Simulation summary

a free-standing (100) film of 6 cation layers cut from brookite (Pbca) TiO2, indexed on a 9.2 × 5.4 × 5.1 Å cell, with 3 HF taken up on each face per 28 Å² cell
functional: r2SCAN on r2SCAN+rVV10 geometries
remark: not checked against measurements; these methods wrongly put other TiO2 phases below rutile
0 K formation energy E_f relative to bulk rutile (P42/mnm) and HF(g): -365.8 meV per cation
energy of the bulk counterpart above bulk rutile (P42/mnm): -28.7 meV per cation